Compound, Space group, Functional, Result
PbGe4SiN8, R3m, GGA-PBEsol, computed VBM–CBM gap 0.77 eV
Ag2CdI4, P-42m, PET-OMat-S (machine-learned potential), heat of formation -0.54 eV atom⁻¹
Mo5Sc, C2/m, vdW-DF3-opt1, atomic volume 16.0 A^3/atom
OTi2Zr, Cmmm, OFR2, atomic volume 14.6 A^3/atom